## amorphous indium-zinc oxide (1:5 In:Zn), Zn atom (bonded to 4 O at 1.92 to 2.06 Å) (the lower in coupling of 2 such), defect-free, quenched sample 1
LAK on r2SCAN geometries results
remark: such values missed their lab check; a learned potential made the glass
quadrupole coupling C_Q of ⁶⁷Zn: -20.3 MHz

## a-HfO2/a-In3GaZn2O8 interface with a nearby oxygen vacancy, 0.5 Å into the amorphous In3GaZn2O8 from interface 1, total charge +1, reaction: H in the O vacancy → the vacancy + H on a nearby anion
r2SCAN + transition-state theory with a kT/h prefactor results
remark: one path at one site in one model; the products have a lower arrangement; not checked against measurements
log10 of the zero-point-corrected reverse rate per second (at 125 °C): -0.9
log10 of the zero-point-corrected reverse rate per second (at 400 °C): 4.9

## amorphous InGaZnO4 generated with a cooling rate of 270 K/ps, In atom (with a share of the trapped electrons; neighbours O at 2.08, 2.10 and 2.23 Å; nearest metal Zn at 2.66 Å; 1.57 Å from the defect) at an O vacancy holding one H (charge -1; as H on metal; the missing O was bonded to 1 In and 3 Zn; nearest metals In at 1.6 Å, In at 1.8 Å, Zn at 2.0 Å, Zn at 3.6 Å and In at 3.9 Å)
LAK on r2SCAN geometries results
remark: such values missed their lab check, which had only other elements; a learned potential made the glass; metals trap two of the electrons, and in HSE06 such forms are almost never as stable as charge +1; includes a lasting rearrangement of the glass
quadrupole coupling C_Q of ¹¹⁵In: 334 MHz
field-gradient asymmetry η: 0.88

## FeSi-type RuSi in P2_13, chlorine interstitial defect (Cl(i))
DFT (r2SCAN) results
Bader charge of the Cl atom (defect charge +1): -0.89 e